First-principles data

| compound | case | method | remark | result |
|---|---|---|---|---|
| interstitial F in amorphous In-Ga-Zn oxide (In:Ga:Zn = 1:2:1) | charge -1, as a fluoride ion, with F bonded to Ga at 1.87 Å, In at 2.18 Å | r²SCAN | a learned potential made the glass | highest harmonic frequency from a partial Hessian of the defect atoms only 493 cm^-1; net atomic charge of that F from Bader analysis -0.79 e |
| O-site N in amorphous Ga-Zn mixed oxide ([Ga]:[Zn] = 1:1) | defect charge -1, behaving as a nitride ion, N bound to Ga at 1.90 Å and 1.93 Å and to Zn at 1.97 Å and 2.10 Å | r²SCAN | a learned potential made the glass | highest harmonic frequency from a partial Hessian of the defect atoms only 720 cm^-1; net atomic charge of that N from Bader analysis -1.61 e |
| interstitial F in amorphous In-Ga-Zn-O with an In:Ga:Zn atomic ratio of 3:1:1 | q = -1, fluoride, d(F–In) = 2.24 Å, 2.35 Å, 2.47 Å | r²SCAN | a learned potential made the glass | highest harmonic frequency from a partial Hessian of the defect atoms only 315 cm^-1; net atomic charge of that F from Bader analysis -0.81 e |
| Cl occupying the oxygen site in amorphous 3:2:1 In-Ga-Zn oxide | charge +1, as a chloride ion, with Cl bonded to Zn at 2.34 Å, Ga at 2.37 Å, In at 2.74 Å, In at 2.77 Å | r²SCAN | a learned potential made the glass | highest harmonic frequency from a partial Hessian of the defect atoms only 283 cm^-1; net atomic charge of that Cl from Bader analysis -0.65 e |
| interstitial F in amorphous In-Ga-Zn oxide (In:Ga:Zn = 5:1:6) | charge -1, as a fluoride ion, with F bonded to Ga at 2.02 Å, In at 2.33 Å, Zn at 2.45 Å | r²SCAN | a learned potential made the glass | highest harmonic frequency from a partial Hessian of the defect atoms only 305 cm^-1; net atomic charge of that F from Bader analysis -0.81 e |
| F occupying the oxygen site in amorphous 2:1:1 In-Ga-Zn oxide | charge +1, as a fluoride ion, with F bonded to Ga at 1.96 Å, Zn at 2.11 Å, In at 2.18 Å | r²SCAN | a learned potential made the glass | highest harmonic frequency from a partial Hessian of the defect atoms only 395 cm^-1; net atomic charge of that F from Bader analysis -0.79 e |